Crystal & Space group & Case & Functional & Energy relative to the P3 ordering with 60% unlike pairs [meV atom⁻¹] \\
\hline
CsLaPbF6 & P321 & P3 ordering, 40% unlike pairs & r2SCAN & 7.464 \\